DFT results

amorphous InGaO_x (In/Ga = 3/1), O atom (neighbours Ga at 1.82 Å (which has 4 O), In at 2.14 Å (5 O), In at 2.19 Å (5 O)), melt-quench model no. 3, without defects
functional: r2SCAN ΔSCF
remark: not checked against measurements; a learned potential made the glass
core-level O 1s binding-energy shift (relative to its element's mean in the defect-free film): 0.20 eV

HZO in Pc, no. 7, pair made of Zr-site Al and an O vacancy (Al(Zr)–V(O)), polar orthorhombic phase, Hf and Zr in alternate (001) planes, charge +1, on the O site with 2 Zr at 2.04 to 2.16 Å and 1 Hf at 2.13 Å, atom: O with 1 Al at 1.90 Å, 1 Zr at 2.10 Å and 1 Hf at 2.19 Å, 1.9 Å from the defect
functional: HSE06 ΔSCF on r2SCAN geometries
remark: such values missed their lab check
core-level O 1s binding-energy shift (relative to the same site in the perfect crystal): 0.41 eV
core-level O 1s binding-energy shift (relative to the mean over O's sites in the perfect crystal): 0.18 eV

a-InGaZnO (In:Ga:Zn = 2:3:1), O atom (neighbours Ga at 1.95 Å (which has 5 O), Zn at 1.99 Å (4 O), In at 2.13 Å (6 O); 3.48 Å from the defect) at an O vacancy (charge 0; the missing O was bonded to 1 In and 2 Ga; nearest metals In at 1.4 Å, Ga at 2.0 Å, Ga at 2.5 Å, Zn at 3.5 Å and Ga at 3.5 Å)
functional: LAK ΔSCF on r2SCAN geometries
remark: not checked against measurements; a learned potential made the glass
core-level O 1s binding-energy shift (relative to its element's mean in the defect-free film): -0.14 eV

low-density amorphous InGaZnO4 (5.24 g/cm³), O atom (neighbours Ga at 1.83 Å (which has 4 O), Zn at 2.03 Å (4 O), In at 2.10 Å (5 O)), melt-quench model no. 1, without defects
functional: LAK ΔSCF on r2SCAN geometries
remark: not checked against measurements; a learned potential made the glass
core-level O 1s binding-energy shift (relative to its element's mean in the defect-free film): -0.08 eV

amorphous In-Ga-Zn oxide (In:Ga:Zn = 5:1:3), O atom (neighbours Ga at 1.95 Å (which has 4 O), In at 2.10 Å (6 O), In at 2.12 Å (6 O); 3.27 Å from the defect) at an O vacancy (charge 0; the missing O was bonded to 1 Ga and 2 Zn; nearest metals Ga at 1.6 Å, Zn at 1.7 Å, Zn at 1.7 Å, Zn at 3.0 Å and Zn at 3.2 Å)
functional: HSE06 ΔSCF on r2SCAN geometries
remark: not checked against measurements; a learned potential made the glass
core-level O 1s binding-energy shift (relative to its element's mean in the defect-free film): -0.13 eV

La2O3(0001) (hexagonal, hydroxylated, 10.0 OH/nm²), surface O atom (bonded to 6 La; 3.2 Å below the surface's top heavy atom; one of 2 alike)
functional: HSE06 ΔSCF on r2SCAN+rVV10 geometries
remark: its lab check passed, but had no case like this; one of several forms of this termination; the surface is metastable, as it has a lower form; the substrate's O line converged slowly; a little less sure, as it converged slowly
core-level O 1s binding-energy shift (relative to the substrate's own line): -0.27 eV

SiO2-capped Si0.75Ge0.25(110) pseudomorphically strained to silicon, O atom (bonded to 3 Si at 1.77 to 1.81 Å; 1.8 Å from the defect's centre; 3.7 Å into the amorphous SiO2 from the interface) at a Si dangling bond (backed by three O) (charge +1; 4.0 Å into the amorphous SiO2 from the interface) in a stack
functional: HSE06 ΔSCF
remark: atoms' shifts narrowly missed their lab check; one small model of the interface; atoms move off their sites
core-level O 1s binding-energy shift (relative to the same atom without the defect): 2.84 eV

amorphous InZnO_x (In/Zn = 1/1), O atom (of those within 4 Å) whose 1s level changes most at an O vacancy holding one H (charge +1)
functional: r2SCAN ΔSCF
remark: not checked against measurements; a learned potential made the glass; without the cell's charged background, about 0.2 eV higher per unit of positive charge; some sites include a lasting rearrangement of the glass
core-level O 1s binding-energy shift (relative to its element's mean in the defect-free film, mean over 12 sites): 0.04 eV
core-level O 1s binding-energy shift (relative to its element's mean in the defect-free film, lowest of 12 sites): -0.44 eV
core-level O 1s binding-energy shift (relative to its element's mean in the defect-free film, highest of 12 sites): 0.32 eV
core-level O 1s binding-energy shift (relative to its element's mean in the defect-free film, mean over the 4 sites where it's bonded to 2 In and 2 Zn): 0.07 eV
core-level O 1s binding-energy shift (relative to its element's mean in the defect-free film, mean over the 4 sites where it's bonded to 3 In and 1 Zn): 0.19 eV

HfO2 on In3GaZn2O8 (both amorphous), O atom (bonded to 1 Ga at 1.90 Å, 1 Hf at 2.11 Å and 2 In at 2.22 to 2.29 Å; 2.4 Å from the defect's centre; 1.2 Å into the amorphous In3GaZn2O8 from the interface) at an O vacancy (charge 0; 1.6 Å into the amorphous In3GaZn2O8 from the interface) in a stack
functional: r2SCAN ΔSCF on HSE06 geometries
remark: atoms' shifts narrowly missed their lab check; one small model of the interface
core-level O 1s binding-energy shift (relative to the mean line inside the amorphous In3GaZn2O8 without the defect): 0.31 eV

clean Cu(111), O atom (bonded to Ru) of intact adsorbed RuO4, surface concentration Γ = 1.14 nm⁻²
functional: PBEsol ΔSCF on r2SCAN+rVV10 geometries
remark: not checked against measurements; a charge-transfer final state, so the main line may lie higher
core-level O 1s binding-energy shift (relative to O bonded to Ru in gaseous RuO4, after adding the adsorbate-free surface's work function): -4.67 eV

HfO2/SiO2/Si(001), O atom (bonded to 2 Si at 1.64 to 1.68 Å with an angle of 126°; 2.7 Å from the defect's centre; 1.8 Å into the amorphous SiO2 from the SiO2/HfO2 interface nearest the channel's lower face) at an O vacancy (charge 0; 1.3 Å into the amorphous SiO2 from the Si/SiO2 interface at the channel's lower face) in a stack
functional: r2SCAN ΔSCF on HSE06 geometries
remark: atoms' shifts narrowly missed their lab check; one small model of the interface
core-level O 1s binding-energy shift (relative to the same atom without the defect): -0.44 eV

SiO2 on Si(001), O atom (bonded to 2 Si at 1.61 to 1.64 Å with an angle of 152°; 2.1 Å from the defect's centre; 0.9 Å into the amorphous SiO2 from the interface) at an O vacancy (charge 0; 0.3 Å into the Si from the interface) in a stack
functional: HSE06 ΔSCF
remark: atoms' shifts narrowly missed their lab check; one small model of the interface
core-level O 1s binding-energy shift (relative to the mean line inside the amorphous SiO2 without the defect): -0.98 eV

a-InGaZnO (In:Ga:Zn = 1:3:6), O atom (of a hydroxyl; neighbours Zn at 2.02 Å (which has 4 O), In at 2.20 Å (6 O), In at 2.26 Å (6 O); H at 1.002 Å; 1.0 Å from the defect) at interstitial H (charge -1; as a hydroxyl; nearest metals Zn at 2.4 Å, Zn at 2.7 Å, In at 2.7 Å, In at 2.7 Å and In at 2.8 Å)
functional: r2SCAN ΔSCF
remark: a learned potential made the glass; metals trap two of the electrons, and in HSE06 such forms are almost never as stable as charge +1; includes a lasting rearrangement of the glass; without the cell's charged background, about 0.2 eV higher per unit of positive charge
core-level O 1s binding-energy shift (relative to its element's mean in the defect-free film): 0.62 eV

clean Rh(111), O atom (bonded to C) of intact adsorbed CO, surface concentration Γ = 1.01 nm⁻²
functional: RPBE ΔSCF on r2SCAN+rVV10 geometries
remark: not checked against measurements
core-level O 1s binding-energy shift (relative to O bonded to C in gaseous CO, after adding the adsorbate-free surface's work function): -7.23 eV

hydroxyl-covered monoclinic ZrO2(-111) with a bridging OH density of 4.5 × 10¹⁴ cm⁻², O atom (in C4H10O3P; bonded to H and P, and to Zr of the surface; donating an H bond to O) of reacted BuPO3H2 (split into C4H10O3P (on Zr) and H (on O)), surface concentration Γ = 0.75 nm⁻²
functional: r2SCAN ΔSCF on r2SCAN+rVV10 geometries
remark: not checked against measurements; other products may be lower
core-level O 1s binding-energy shift (relative to O bonded to H and P in gaseous BuPO3H2): -1.91 eV
initial-state part of the O 1s shift (relative to O bonded to H and P in gaseous BuPO3H2): -0.07 eV
final-state (screening) part of the O 1s shift (relative to O bonded to H and P in gaseous BuPO3H2): -1.84 eV

a-InGaZnO (In:Ga:Zn = 1:1:4), O atom (of a hydroxyl; neighbours Zn at 1.96 Å (which has 4 O), Zn at 2.01 Å (4 O), In at 2.36 Å (5 O); H at 0.980 Å; 0.98 Å from the defect) at interstitial H (charge +1; as a hydroxyl; nearest metals Zn at 2.3 Å, Zn at 2.4 Å, Zn at 2.5 Å, Zn at 2.6 Å and In at 2.7 Å)
functional: r2SCAN ΔSCF
remark: a learned potential made the glass; without the cell's charged background, about 0.2 eV higher per unit of positive charge
core-level O 1s binding-energy shift (relative to its element's mean in the defect-free film): 1.96 eV